Compound	Symmetry	Functional	Formation energy from the elements [eV atom⁻¹]	expt.
Ti4Nb2Sn3C3	C2/c, No. 15	r2SCAN	-0.70	-
NiB	P2_12_12_1, No. 19	r2SCAN	-0.14	NiB (orthorhombic, Cmcm): formation enthalpy = -46.4 kJ/mol (298 K)